First-principles data

When a neutral Hf monovacancy (8-fold site) in Hf$_{3}$TiO$_{8}$ (space group I$\bar{4}$2m) (24-atom cell, chemical potentials of the pure elements) is calculated with SevenNet-0 (machine-learned potential), the formation enthalpy is 16.03 eV.
When a neutral Mo vacancy in WMoGe2Si2 (space group P4mm) (24-atom cell, from the pure elements) is calculated with LAK (remark: doubtful: it includes the strain energy of another functional's geometry), the formation enthalpy is 3.57 eV.
When a neutral Zr-on-Hf antisite (site 2 of 2) in Hf3ZrO8 (space group P-4m2) (48-atom cell, from the pure elements) is calculated with GGA-PBEsol, the formation enthalpy is 0.07 eV.
We ran GGA-PBE on the neutral Cu interstitial in HfZr$_{3}$O$_{8}$ (space group P$\bar{4}$2m) (24-atom cell, chemical potentials of the pure elements) (remark: doubtful: it includes the strain energy of another functional's geometry) and found that its formation enthalpy is 5.86 eV.
We ran r²SCAN on a neutral Li antisite on the P site in KLi$_{2}$PS$_{4}$ (space group I$\bar{4}$2m) (32-atom cell, chemical potentials of the pure elements) and found that its formation enthalpy is 2.95 eV.
We ran SevenNet-l3i5+D3(BJ) (machine-learned potential) on a neutral C monovacancy (site 3 of 5) in SnSi$_{4}$C$_{5}$ (space group Cm) (30-atom cell, chemical potentials of the pure elements) and found that its formation enthalpy is 3.13 eV.
When the neutral Te self-interstitial in NbWS$_{2}$Te$_{2}$ (space group P$\bar{6}$m2) (24-atom cell, chemical potentials of the pure elements) is calculated with LDA (remark: doubtful: it includes the strain energy of another functional's geometry), the formation enthalpy is 2.35 eV.
When a neutral Sn vacancy in SnBiSbTe4 (space group R3m) (28-atom cell, from the pure elements) is calculated with PET-OMat-S (machine-learned potential) (remark: doubtful: it includes the strain energy of another functional's geometry), the formation enthalpy is 0.68 eV.
We ran GGA-PBE on a neutral O monovacancy (site 3 of 3) in tantalum pentoxide (space group Cmmm) (28-atom cell, Ta-rich growth conditions) and found that its formation enthalpy is 2.31 eV.
When the neutral Hg self-interstitial in CdHg$_{3}$Zn$_{2}$Te$_{6}$ (space group P1) (24-atom cell, chemical potentials of the pure elements) is calculated with PET-OMat-S+D3(BJ) (machine-learned potential), the formation enthalpy is 0.94 eV.
When a neutral As monovacancy (site 2 of 5) in In$_{6}$PAs$_{5}$ (space group P3m1) (36-atom cell, chemical potentials of the pure elements) is calculated with r²SCAN, the formation enthalpy is 2.95 eV.
We ran SCAN on the neutral Ga self-interstitial in GaSc$_{5}$N$_{6}$ (space group Pm) (24-atom cell, chemical potentials of the pure elements) (remark: doubtful: it includes the strain energy of another functional's geometry) and found that its formation enthalpy is 4.57 eV.
When a neutral In antisite on the Sb site in In$_{3}$AlP$_{3}$Sb (space group Amm2) (32-atom cell, chemical potentials of the pure elements) is calculated with GGA-PBE, the formation enthalpy is 1.97 eV.
We ran GGA-PBE on a neutral Hf monovacancy in a sheet of hafnium tritelluride (32-atom cell, Hf-rich growth conditions) (remark: doubtful: it includes the strain energy of another functional's geometry) and found that its formation enthalpy is 3.76 eV.
When a neutral In monovacancy in alpha-cadmium indium selenide (28-atom cell, chemical potentials of the pure elements) is calculated with MACE-MPA-0 (machine-learned potential), the formation enthalpy is 2.70 eV.
When a neutral H interstitial in TaMoC2 (space group P-6m2) (36-atom cell, from the pure elements) is calculated with PET-OMAD-S (machine-learned potential), the formation enthalpy is -0.06 eV.
When a neutral Sb monovacancy in pyrochlore sodium antimonate (40-atom cell, chemical potentials of the pure elements) is calculated with GGA-PBE (remark: doubtful), the formation enthalpy is 13.00 eV.
We ran LDA on a neutral Ag monovacancy in Mg$_{6}$AuAg (space group P4/mmm) (32-atom cell, chemical potentials of the pure elements) (remark: doubtful: it includes the strain energy of another functional's geometry) and found that its formation enthalpy is 1.14 eV.
We ran GGA-PBE on a neutral Ti monovacancy (site 1 of 2) in Ti$_{2}$Pt$_{2}$GeSi (space group R3m) (24-atom cell, chemical potentials of the pure elements) (remark: doubtful: it includes the strain energy of another functional's geometry) and found that its formation enthalpy is 4.26 eV.
We ran r²SCAN on a neutral Si monovacancy in Cd$_{2}$SiGeAs$_{4}$ (space group I$\bar{4}$) (32-atom cell, chemical potentials of the pure elements) and found that its formation enthalpy is 3.08 eV.
When a neutral Se antisite on the S site in Zn$_{2}$SSe (space group P$\bar{4}$m2) (+3% biaxial (001) strain, 32-atom supercell, elemental reference states) is calculated with SCAN (remark: doubtful: it includes the strain energy of another functional's geometry), the formation enthalpy is 0.17 eV.
When a neutral Te monovacancy in rock-salt strontium telluride (space group Fm$\bar{3}$m) (32-atom cell, Te-rich growth conditions) is calculated with PBEsol+D3(BJ) (remark: doubtful: it includes the strain energy of another functional's geometry), the formation enthalpy is 5.05 eV.
We ran LDA on the neutral Cu interstitial in Cd$_{3}$Ga$_{2}$O$_{6}$ (space group Cm) (33-atom cell, chemical potentials of the pure elements) and found that its formation enthalpy is 0.51 eV.
When a neutral Ga monovacancy (site 2 of 2) in AgCuGa$_{2}$Se$_{4}$ (space group I$\bar{4}$) (32-atom cell, chemical potentials of the pure elements) is calculated with GGA-PBEsol, the formation enthalpy is 2.75 eV.
We ran PBEsol+D3(BJ) on a neutral Al antisite on the P site in Al$_{2}$PAs (space group R3m) (biaxially strained by +4.5% in the (0001) plane ({111} in cubic notation), cell of 28 atoms, elemental reference states) (remark: doubtful: it includes the strain energy of another functional's geometry) and found that its formation enthalpy is 3.41 eV.
When the neutral Li interstitial in GaAl$_{3}$N$_{4}$ (space group P$\bar{4}$2m) (-3% biaxial (001) strain, 32-atom supercell, elemental reference states) is calculated with GGA-PBEsol, the formation enthalpy is 2.46 eV.
When a neutral C monovacancy in zinc-blende titanium carbide (space group F$\bar{4}$3m) (32-atom cell, Ti-rich growth conditions) is calculated with LDA, the formation enthalpy is 0.38 eV.
We ran GGA-PBEsol on a neutral Au antisite on the Se site in RbAuSe (space group Cmcm) (+1.6% biaxial (100) strain, 24-atom supercell, elemental reference states) and found that its formation enthalpy is 2.86 eV.
We ran GGA-PBEsol on a neutral P antisite on the N site (site 1 of 3) in TaNb$_{3}$PN$_{3}$ (space group Pm) (32-atom cell, chemical potentials of the pure elements) and found that its formation enthalpy is 1.17 eV.
When a neutral Ti antisite on the Ni site (next to 12 Al) in Ti$_{2}$TaNi$_{2}$Al$_{11}$ (space group P4mm) (32-atom cell, chemical potentials of the pure elements) is calculated with GGA-PBE, the formation enthalpy is 0.51 eV.
When a neutral Zn-on-Ga antisite in MgZnGa4O8 (space group F-43m) (28-atom cell, from the pure elements) is calculated with LDA (remark: doubtful: it includes the strain energy of another functional's geometry), the formation enthalpy is 2.98 eV.
We ran SevenNet-l3i5 (machine-learned potential) on a neutral O monovacancy (site 2 of 3) in NaLiTaNbO$_{6}$ (space group C2) (30-atom cell, chemical potentials of the pure elements) and found that its formation enthalpy is 5.58 eV.